Calculated properties

| crystal | system | functional | remark | transition level above valence band of GaN (+2/+1) [eV] |
|---|---|---|---|---|
| V_Ga near the SiO2/GaN(1-100) interface | in GaN, 6.3 Å from interface 1, bonded to 4 N atoms | TASK | one site in one model; one charge is only metastable; the defect moves or rebonds away from this site; a broken-symmetry spin state; the same calculation in HSE06 missed its lab check | -0.51 |